DFT results

HSE06, on the structure from r2SCAN+U, of the electrons alone, at long wavelengths run on Cu2Na4O8SnTi in P-1, #2 finished: real part of the refractive index = 1.944, birefringence = 0.368
HSE06+D3, of the electrons alone, at long wavelengths run on AgSi2As3 in Cmc21 finished: real part of the refractive index = 3.493, birefringence = 0.189